PBE gives KScTi2O6 [P4/mmm] (remark: without LO-TO splitting) a highest Γ-point phonon frequency of 808 cm⁻¹. PET-OMAD-S (machine-learned potential) predicts that InGaAl2P4 [No. 160] ((0001) in-plane biaxial strain of -1%) (remark: without LO-TO splitting) has a highest Γ-point phonon frequency of 454 cm⁻¹. PET-OMAD-S (machine-learned potential) gives CaZn2Si2 [No. 129] (remark: without LO-TO splitting) a highest Γ-point phonon frequency of 391 cm⁻¹. SevenNet-0 (machine-learned potential) predicts that BaSrRu2O6 [No. 44] (remark: without LO-TO splitting) has a highest Γ-point phonon frequency of 518 cm⁻¹.